[GGA-PBE] FHK2 (space group P4/mmm, tetragonal): incompressibility = 21 GPa